r2SCAN shifted to the HSE06 gap predicts that As1 Cd1 O5 Sc1 [C2/c] has a refractive index at 589 nm (nearly perpendicular to the bc plane) of 1.85, a refractive index at 589 nm (along b) of 1.94 and a refractive index at 589 nm (at 3° from c) of 1.95. r2SCAN+U shifted to the HSE06 gap gives F9 O3 V4 [C2] a refractive index at 589 nm (at 9° from c) of 1.45, a refractive index at 589 nm (along b) of 2.15 and a refractive index at 589 nm (nearly perpendicular to the bc plane) of 2.23.